First-principles data

Q: What does a study of an altermagnet's splitting in HSE06 (with r2SCAN+U's k-mesh correction) give for Cr3O4 [I41/amd]?
A: The mean AM spin splitting at the HSE06 level is 0.031 eV.